Simulation summary

r2SCAN with HSE06 band edges predicts that a Cl_{O} center in monoclinic In2Ti2O7 in C2/m, monoclinic (Wyckoff position 8j (0.23, 0.17, 0.21), chemical potential limit giving the lowest defect formation energy) (remark: further charges may be stable) has a formation energy with Fermi level in mid gap of 0.54 eV.
HSE06 with spin–orbit coupling predicts that valence-band holes in triclinic BaTi6O13 (barium hexatitanate) in P-1, triclinic has a highest power factor over relaxation time (600 K) of 10 ×10¹⁰ W/(m K² s) and a highest power factor over relaxation time (900 K) of 12 ×10¹⁰ W/(m K² s).
DFT-r2SCAN predicts that rhombohedral Au2ZnSb in R-3m, rhombohedral has a field gradient Vzz (Au) of 3.78 ×10²¹ V/m², a field gradient's asymmetry (Au) of 0.00, a quadrupole coupling size (Au) of 50.0 MHz and a highest NQR line (Au) of 25.0 MHz.
DFT-r2SCAN gives MnFeN2 in I-42d a spin wave stiffness of 2070 meV Å² and an exchange stiffness of 19 pJ/m.
r2SCAN+rVV10 predicts that hexagonal Hg3AsSe4Br in P6_3mc, hexagonal has a field gradient Vzz (Hg) of 37.7 ×10²¹ V/m², a field gradient's asymmetry (Hg) of 0.34, a quadrupole coupling size (Hg) of 353 MHz and a highest NQR line (Hg) of 180 MHz.
DFT-r2SCAN predicts that CsInP2O7 in P21/c (at 300 K) has a lattice thermal conductivity within one 100 nm grain (a) of 0.80 W/(m K) and a lattice thermal conductivity within one 100 nm grain (b) of 0.74 W/(m K).
DFT-r2SCAN gives BaIrSn in C2/m a field gradient Vzz (Ir) of 26.4 ×10²¹ V/m² and a field gradient's asymmetry (Ir) of 0.30.
DFT-r2SCAN gives monoclinic Rb3FeO3 in C2/m, monoclinic a Curie Weiss temperature of -257 K.